Relaxed structures from a DFT study of Si on Hf's site next to Ta on Hf's site in HfO2 (P21/c)

They can include metastable forms and reference structures, such as a clean host or a free molecule. Learned potentials proposed many of the starting structures, and made any amorphous part.

A periodic cell (Hf94O192SiTa, net moment 1 μB), relaxed in r2SCAN:
288
Lattice="11.9696 0 -10.4452 -14.469 -5.1817 -5.2226 -8.4842 10.3633 -10.4452" pbc="T T T"
O -6.554 6.439 -23.617
O -11.175 3.925 -23.392
O -4.247 6.913 -22.688
Hf -7.628 2.807 -22.417
Hf -2.522 7.991 -22.42
Hf -10.531 5.394 -21.98
Hf -5.42 5.399 -21.977
O -13.92 4.312 -21.706
O -8.814 4.304 -21.693
O -6.991 1.333 -21.002
O -6.997 6.507 -21.001
O -1.879 6.517 -21.005
O -11.618 3.81 -20.782
O -6.499 3.842 -20.772
O -1.382 9.027 -20.781
O -4.683 0.86 -20.067
O -9.799 6.028 -20.074
O -4.682 6.043 -20.074
O 0.438 6.055 -20.094
Hf -13.189 4.948 -19.796
Hf -8.085 4.946 -19.796
Hf -2.958 4.967 -19.802
Hf 2.165 10.142 -19.803
Hf -11.012 2.337 -19.382
Hf -5.85 2.371 -19.369
Hf -5.856 7.553 -19.368
Hf -0.744 7.555 -19.372
O -9.266 3.43 -19.064
O -14.382 3.477 -19.091
O -4.125 3.451 -19.089
O -4.124 8.631 -19.098
O 0.983 8.634 -19.093
O -7.428 1.258 -18.388
O -2.31 1.26 -18.38
O -12.536 6.423 -18.392
O -7.423 6.43 -18.393
O -2.312 6.438 -18.392
O 2.807 6.439 -18.408
O -6.932 -1.252 -18.159
O -17.158 3.922 -18.172
O -12.039 3.892 -18.164
O -6.937 3.922 -18.162
O -1.813 3.93 -18.158
O -1.815 9.107 -18.168
O -5.118 1.733 -17.458
O 0 1.739 -17.464
O -10.224 6.908 -17.47
O -5.11 6.915 -17.464
O 0 6.896 -17.472
O 5.116 6.912 -17.477
O -10.25 1.668 -17.445
Hf -3.39 -2.373 -17.189
Hf -13.594 2.75 -17.173
Hf -8.479 2.824 -17.188
Hf -3.39 2.812 -17.184
Hf 1.722 2.813 -17.196
Hf -8.506 7.991 -17.196
Hf -3.385 7.994 -17.192
Hf 1.718 7.981 -17.201
Hf -6.282 0.222 -16.755
Hf -16.5 5.387 -16.759
Hf -11.409 5.39 -16.763
Hf -6.284 5.41 -16.755
Hf 3.948 5.403 -16.778
Hf -1.173 0.223 -16.749
Hf -1.173 5.395 -16.749
Si -10.848 0.379 -16.568
O -4.565 -0.862 -16.476
O -9.619 -0.749 -16.508
O -19.904 4.321 -16.484
O -14.779 4.297 -16.48
O -9.677 4.306 -16.485
O -4.563 4.326 -16.483
O -4.562 9.504 -16.485
O 0.567 4.328 -16.412
O -2.747 -3.845 -15.78
O -7.852 1.343 -15.773
O -2.748 1.339 -15.771
O 2.372 1.363 -15.779
O -12.974 6.525 -15.784
O -7.858 6.519 -15.784
O -2.715 6.516 -15.777
O 2.346 6.466 -15.813
O -13.087 1.441 -15.66
O -2.25 -1.33 -15.552
O -17.591 3.845 -15.558
O -2.258 3.85 -15.556
O -12.449 3.891 -15.554
O -7.362 3.851 -15.56
O 2.831 3.897 -15.562
O -7.366 9.032 -15.559
O -2.255 9.029 -15.558
O -7.379 -1.339 -15.541
O -10.615 0.898 -14.971
O -0.433 -4.314 -14.858
O -0.421 0.896 -14.859
O -15.775 6.04 -14.859
O -5.547 6.05 -14.857
O -10.656 6.055 -14.868
O 4.674 6.051 -14.87
O -5.555 0.854 -14.845
O 4.667 0.856 -14.839
O -0.394 6.019 -14.844
Hf -3.822 -0.217 -14.573
Hf 1.29 -0.212 -14.573
Hf -19.161 4.965 -14.584
Hf -14.055 4.958 -14.59
Hf -8.949 4.961 -14.583
Hf -3.825 4.97 -14.576
Hf 6.396 4.969 -14.582
Hf -3.825 10.146 -14.581
Hf -8.863 -0.233 -14.521
Ta 1.301 4.956 -14.546
Hf -11.891 2.387 -14.152
Hf -11.838 7.555 -14.153
Hf -6.708 -2.826 -14.137
Hf -1.607 -2.807 -14.143
Hf -16.946 2.366 -14.147
Hf -6.712 2.384 -14.141
Hf -1.613 2.385 -14.135
Hf 3.481 2.406 -14.141
Hf -6.727 7.559 -14.148
Hf -1.597 7.559 -14.135
O -10.104 -1.703 -13.884
O -4.994 -1.732 -13.868
O 0.111 -1.719 -13.867
O -20.34 3.459 -13.871
O -15.229 3.454 -13.859
O -10.12 3.451 -13.878
O -4.998 3.455 -13.873
O 5.228 3.456 -13.871
O 0.058 3.581 -13.881
O -10.114 8.64 -13.874
O -5.003 8.638 -13.873
O 1.785 6.469 -13.362
O -3.18 -3.926 -13.171
O -8.284 1.248 -13.163
O 1.935 1.249 -13.17
O -3.175 1.263 -13.168
O 7.028 1.271 -13.161
O -13.408 6.433 -13.171
O -8.298 6.434 -13.175
O -3.19 6.441 -13.173
O -13.414 1.25 -13.117
O 2.326 3.903 -13.118
O -12.903 -1.252 -12.927
O -7.783 -1.261 -12.93
O 2.426 -1.261 -12.946
O -2.684 -1.249 -12.942
O -18.034 3.93 -12.941
O -12.914 3.913 -12.949
O -7.807 3.919 -12.947
O -2.702 3.93 -12.941
O -7.803 9.11 -12.948
O -11.067 1.673 -12.306
O -0.845 1.753 -12.259
O -11.096 6.902 -12.254
O -5.976 -3.459 -12.244
O -0.871 -3.462 -12.244
O -16.224 1.735 -12.23
O -5.983 1.732 -12.24
O 9.351 1.727 -12.241
O 4.212 1.79 -12.217
O -5.992 6.913 -12.246
O -0.887 6.913 -12.244
Hf -9.381 -2.377 -11.964
Hf -4.249 -2.373 -11.964
Hf 0.856 -2.378 -11.968
Hf -14.497 2.801 -11.961
Hf -9.386 2.804 -11.982
Hf -4.258 2.81 -11.96
Hf 5.968 2.798 -11.983
Hf 0.901 2.873 -11.952
Hf -9.376 7.99 -11.977
Hf -4.263 7.988 -11.972
Hf -7.157 -4.966 -11.531
Hf -17.387 0.214 -11.531
Hf -12.277 0.217 -11.528
Hf -7.144 0.22 -11.513
Hf -2.02 0.239 -11.539
Hf 3.061 0.222 -11.54
Hf 8.181 0.212 -11.534
Hf -12.278 5.401 -11.538
Hf -7.161 5.398 -11.538
Hf -2.05 5.402 -11.524
O -5.427 -0.864 -11.254
O -0.318 -0.867 -11.262
O 4.802 -0.845 -11.275
O -15.666 4.323 -11.253
O -10.568 4.294 -11.254
O -5.44 4.319 -11.261
O -0.343 4.328 -11.262
O -10.55 9.496 -11.258
O -15.665 -0.86 -11.244
O -10.545 -0.868 -11.249
O -3.614 -3.856 -10.56
O -8.729 -3.843 -10.558
O -8.725 1.338 -10.557
O -3.608 1.334 -10.56
O 1.496 1.299 -10.575
O 6.613 1.339 -10.562
O -8.735 6.517 -10.568
O -3.637 6.52 -10.559
O -13.849 1.338 -10.535
O -13.351 -1.327 -10.322
O -8.234 -1.332 -10.327
O -3.115 -1.338 -10.334
O 1.998 -1.346 -10.34
O -13.354 3.85 -10.332
O -8.245 3.849 -10.336
O -3.136 3.846 -10.329
O 1.909 3.761 -10.288
O -8.237 9.03 -10.338
O -6.415 -4.314 -9.637
O -11.517 0.893 -9.642
O -6.411 0.865 -9.626
O -1.298 0.867 -9.636
O 3.809 0.864 -9.635
O 8.922 0.854 -9.632
O -6.427 6.043 -9.636
O -1.336 6.03 -9.622
Hf -9.807 -0.214 -9.357
Hf -4.679 -0.217 -9.356
Hf 0.426 -0.214 -9.365
Hf 5.523 -0.215 -9.362
Hf -9.811 4.968 -9.367
Hf -4.697 4.968 -9.358
Hf 0.459 4.982 -9.394
Hf -14.923 -0.216 -9.349
Hf -12.707 -2.805 -8.923
Hf -7.589 -2.807 -8.92
Hf -2.478 -2.812 -8.923
Hf -12.714 2.379 -8.918
Hf -7.594 2.376 -8.924
Hf -2.463 2.386 -8.916
Hf 2.619 2.377 -8.934
Hf -7.591 7.558 -8.932
O -0.751 -1.735 -8.656
O -16.101 -1.727 -8.64
O -10.986 -1.718 -8.643
O -5.864 -1.726 -8.648
O -11.004 3.488 -8.62
O -5.874 3.457 -8.646
O -0.763 3.47 -8.633
O 1.062 1.258 -7.95
O -9.163 -3.925 -7.948
O -9.171 1.264 -7.944
O -4.05 1.256 -7.943
O 6.177 1.256 -7.948
O -4.058 6.438 -7.945
O -13.789 -1.251 -7.715
O -8.671 -1.25 -7.718
O -3.553 -1.259 -7.723
O 1.556 -1.255 -7.726
O -8.673 3.924 -7.725
O -3.564 3.927 -7.717
O -6.851 -3.456 -7.022
O -11.969 -3.448 -7.02
O -6.859 1.731 -7.018
O -1.741 1.73 -7.017
O 3.376 1.732 -7.015
Hf -0.018 2.823 -6.754
Hf -10.243 -2.37 -6.746
Hf -5.13 -2.371 -6.747
Hf -5.13 2.806 -6.747
Hf -13.141 -4.961 -6.313
Hf -8.029 0.224 -6.302
Hf -2.916 0.22 -6.31
Hf 2.197 0.224 -6.314
O -11.418 -0.854 -6.033
O -6.306 -0.859 -6.037
O -1.192 -0.859 -6.039
O -6.31 4.313 -6.034
O -9.596 -3.846 -5.339
O -4.492 1.337 -5.33
O 0.626 1.341 -5.337
O -9.112 -1.328 -5.108
O -3.996 -1.33 -5.114
O -4 3.848 -5.105
O -2.18 0.866 -4.408
O 2.936 0.866 -4.409
Hf -5.577 -0.213 -4.138
Hf -0.453 -0.213 -4.139
Hf -8.466 -2.81 -3.704
Hf -3.351 2.376 -3.698
O -6.737 -1.739 -3.433
O 0.188 1.26 -2.724
O -4.433 -1.249 -2.504

A periodic cell (Hf94O192SiTa, charge -1), relaxed in r2SCAN:
288
Lattice="11.9696 0 -10.4452 -14.469 -5.1817 -5.2226 -8.4842 10.3633 -10.4452" pbc="T T T"
O -6.551 6.438 -23.621
O -11.175 3.925 -23.394
O -4.244 6.913 -22.689
Hf -7.628 2.809 -22.419
Hf -2.519 7.991 -22.421
Hf -10.531 5.394 -21.979
Hf -5.417 5.397 -21.98
O -13.919 4.307 -21.706
O -8.807 4.314 -21.705
O -6.989 1.336 -21.004
O -6.991 6.509 -21.007
O -1.878 6.518 -21.008
O -11.614 3.812 -20.782
O -6.494 3.844 -20.779
O -1.382 9.029 -20.781
O -4.685 0.858 -20.062
O -9.794 6.036 -20.08
O -4.681 6.042 -20.075
O 0.438 6.055 -20.096
Hf -13.187 4.937 -19.793
Hf -8.076 4.953 -19.802
Hf -2.957 4.966 -19.803
Hf 2.159 10.145 -19.804
Hf -10.99 2.331 -19.37
Hf -5.848 2.374 -19.368
Hf -5.854 7.555 -19.371
Hf -0.742 7.555 -19.373
O -9.251 3.447 -19.09
O -4.12 3.45 -19.09
O -14.386 3.476 -19.089
O -4.122 8.632 -19.103
O 0.983 8.634 -19.094
O -7.414 1.259 -18.393
O -2.309 1.26 -18.37
O -12.535 6.419 -18.393
O -7.424 6.437 -18.396
O -2.312 6.439 -18.395
O 2.809 6.441 -18.418
O -6.925 -1.253 -18.161
O -17.16 3.924 -18.173
O -12.036 3.889 -18.166
O -6.923 3.932 -18.173
O -1.813 3.929 -18.159
O -1.814 9.108 -18.169
O -10.187 1.71 -17.47
O -5.114 1.735 -17.456
O 0.005 1.738 -17.463
O -10.226 6.914 -17.473
O -5.111 6.918 -17.467
O 0.003 6.893 -17.477
O 5.117 6.921 -17.483
Hf -3.39 -2.37 -17.185
Hf -13.582 2.723 -17.167
Hf -8.477 2.824 -17.195
Hf -3.392 2.812 -17.181
Hf 1.731 2.814 -17.201
Hf -8.508 7.994 -17.2
Hf -3.387 7.996 -17.194
Hf 1.724 7.978 -17.199
Hf -16.489 5.379 -16.759
Hf -11.406 5.383 -16.765
Hf -6.289 5.411 -16.756
Hf 3.951 5.401 -16.789
Hf -6.285 0.221 -16.748
Hf -1.17 0.227 -16.743
Si -10.926 0.353 -16.656
Hf -1.178 5.398 -16.75
O -4.556 -0.856 -16.476
O -9.531 -0.706 -16.517
O -19.904 4.324 -16.487
O -14.77 4.286 -16.482
O -9.66 4.329 -16.493
O -4.566 4.33 -16.485
O -4.564 9.505 -16.486
O 0.561 4.318 -16.417
O -2.747 -3.844 -15.778
O -2.745 1.339 -15.768
O -7.824 1.364 -15.77
O 2.372 1.359 -15.784
O -12.975 6.521 -15.785
O -7.856 6.532 -15.787
O -2.728 6.519 -15.785
O 2.359 6.464 -15.831
O -13.2 1.489 -15.581
O -17.591 3.843 -15.56
O -12.426 3.888 -15.559
O -7.355 3.868 -15.555
O -2.268 3.851 -15.559
O 2.859 3.896 -15.6
O -7.368 9.039 -15.559
O -2.256 9.03 -15.559
O -7.338 -1.333 -15.529
O -2.245 -1.33 -15.548
O -10.608 0.928 -14.977
O -0.432 -4.314 -14.859
O -0.417 0.899 -14.856
O -15.769 6.03 -14.859
O -0.416 6.02 -14.858
O -10.653 6.064 -14.872
O -5.547 6.056 -14.858
O 4.683 6.05 -14.883
O 4.665 0.845 -14.838
O -5.54 0.862 -14.841
Hf -8.901 -0.211 -14.554
Hf -3.819 -0.213 -14.57
Hf 1.293 -0.213 -14.574
Hf -14.044 4.94 -14.593
Hf -19.159 4.965 -14.587
Hf -8.948 4.963 -14.586
Hf -3.829 4.972 -14.577
Ta 1.298 4.953 -14.565
Hf 6.397 4.97 -14.58
Hf -3.824 10.148 -14.582
Hf -11.879 2.359 -14.157
Hf 3.477 2.409 -14.152
Hf -11.839 7.551 -14.155
Hf -6.728 7.562 -14.151
Hf -6.714 -2.812 -14.138
Hf -1.607 -2.807 -14.141
Hf -16.95 2.365 -14.144
Hf -6.714 2.386 -14.145
Hf -1.614 2.393 -14.13
Hf -1.595 7.555 -14.137
O -10.116 -1.704 -13.892
O -4.986 -1.734 -13.866
O 0.113 -1.719 -13.868
O -15.234 3.45 -13.855
O -20.337 3.458 -13.879
O -10.122 3.469 -13.871
O -4.999 3.458 -13.873
O 5.23 3.454 -13.88
O -0.002 3.613 -13.859
O -10.117 8.642 -13.873
O -5.005 8.643 -13.875
O 1.768 6.47 -13.398
O -3.18 -3.927 -13.17
O 1.935 1.238 -13.174
O -8.282 1.259 -13.167
O -3.177 1.262 -13.161
O 7.033 1.266 -13.163
O 2.277 3.861 -13.189
O -13.407 6.429 -13.175
O -8.299 6.44 -13.178
O -3.196 6.445 -13.176
O -13.414 1.237 -13.08
O -12.911 -1.26 -12.904
O -7.795 -1.257 -12.933
O -2.681 -1.25 -12.939
O 2.431 -1.266 -12.949
O -18.035 3.932 -12.944
O -12.919 3.912 -12.947
O -7.802 3.925 -12.949
O -2.716 3.932 -12.936
O -7.805 9.113 -12.948
O -11.068 1.676 -12.293
O -0.848 1.749 -12.252
O -11.097 6.902 -12.255
O -5.978 -3.456 -12.24
O -0.869 -3.462 -12.246
O -16.228 1.738 -12.222
O -5.984 1.731 -12.239
O 9.353 1.729 -12.237
O 4.2 1.812 -12.213
O -5.995 6.918 -12.248
O -0.892 6.909 -12.245
Hf -9.381 -2.372 -11.972
Hf -4.251 -2.373 -11.963
Hf 0.858 -2.377 -11.97
Hf -14.492 2.797 -11.96
Hf -9.385 2.805 -11.99
Hf -4.263 2.809 -11.959
Hf 5.962 2.825 -11.973
Hf 0.881 2.88 -11.952
Hf -9.38 7.992 -11.979
Hf -4.263 7.989 -11.975
Hf -7.155 -4.965 -11.532
Hf -17.388 0.215 -11.529
Hf -12.281 0.216 -11.518
Hf -7.151 0.219 -11.525
Hf -2.024 0.237 -11.536
Hf 3.061 0.228 -11.548
Hf 8.175 0.219 -11.534
Hf -12.28 5.397 -11.542
Hf -7.162 5.4 -11.543
Hf -2.058 5.402 -11.524
O -5.429 -0.863 -11.258
O -0.323 -0.873 -11.262
O 4.807 -0.84 -11.283
O -15.663 4.325 -11.253
O -10.567 4.297 -11.255
O -5.443 4.322 -11.263
O -0.363 4.329 -11.251
O -10.553 9.5 -11.259
O -15.667 -0.859 -11.234
O -10.545 -0.868 -11.248
O -3.614 -3.857 -10.56
O -8.728 -3.843 -10.562
O -8.726 1.336 -10.56
O -3.612 1.33 -10.557
O 1.492 1.278 -10.585
O 6.608 1.347 -10.561
O -8.736 6.519 -10.574
O -3.652 6.522 -10.562
O -13.853 1.34 -10.517
O 1.999 -1.35 -10.344
O -13.356 -1.326 -10.309
O -8.233 -1.334 -10.329
O -3.119 -1.338 -10.333
O -13.352 3.85 -10.331
O -8.244 3.847 -10.345
O -3.146 3.839 -10.326
O -8.239 9.033 -10.339
O 1.827 3.713 -10.244
O -6.415 -4.318 -9.637
O -11.518 0.889 -9.633
O -6.416 0.859 -9.627
O -1.298 0.869 -9.635
O 3.805 0.859 -9.637
O 8.918 0.857 -9.631
O -6.432 6.04 -9.636
O -1.374 6.01 -9.606
Hf -9.805 -0.216 -9.358
Hf -4.685 -0.218 -9.358
Hf 0.428 -0.214 -9.37
Hf 5.523 -0.209 -9.365
Hf -9.811 4.967 -9.374
Hf -4.699 4.968 -9.358
Hf 0.439 4.98 -9.374
Hf -14.926 -0.214 -9.34
Hf -12.707 -2.805 -8.919
Hf -7.588 -2.81 -8.924
Hf -2.478 -2.814 -8.924
Hf -12.714 2.378 -8.912
Hf -7.594 2.375 -8.931
Hf -2.469 2.383 -8.912
Hf 2.61 2.37 -8.928
Hf -7.59 7.56 -8.936
O -5.863 -1.732 -8.651
O -0.754 -1.732 -8.657
O -5.872 3.451 -8.652
O -16.099 -1.731 -8.637
O -10.984 -1.72 -8.642
O -11.002 3.488 -8.624
O -0.786 3.473 -8.609
O -9.161 -3.925 -7.95
O -9.168 1.263 -7.948
O -4.055 1.253 -7.942
O 1.053 1.255 -7.946
O 6.176 1.257 -7.949
O -4.062 6.438 -7.944
O -13.788 -1.251 -7.708
O -8.669 -1.251 -7.719
O -3.556 -1.26 -7.723
O 1.558 -1.253 -7.728
O -8.669 3.925 -7.744
O -3.569 3.928 -7.714
O -6.85 -3.458 -7.022
O -11.967 -3.448 -7.018
O -6.862 1.735 -7.018
O -1.748 1.725 -7.011
O 3.375 1.73 -7.011
Hf -10.239 -2.372 -6.746
Hf -5.127 -2.376 -6.748
Hf -5.131 2.807 -6.746
Hf -0.025 2.825 -6.745
Hf -13.142 -4.96 -6.312
Hf -8.025 0.221 -6.304
Hf -2.92 0.217 -6.309
Hf 2.195 0.224 -6.312
O -11.416 -0.856 -6.034
O -6.302 -0.858 -6.043
O -1.194 -0.858 -6.037
O -6.298 4.321 -6.044
O -9.59 -3.849 -5.342
O -4.494 1.336 -5.33
O 0.625 1.342 -5.332
O -9.109 -1.333 -5.111
O -3.997 -1.333 -5.113
O -3.998 3.847 -5.103
O -2.183 0.865 -4.405
O 2.936 0.868 -4.407
Hf -5.575 -0.212 -4.136
Hf -0.455 -0.211 -4.138
Hf -8.461 -2.815 -3.707
Hf -3.355 2.377 -3.694
O -6.732 -1.745 -3.439
O 0.189 1.26 -2.721
O -4.433 -1.25 -2.502
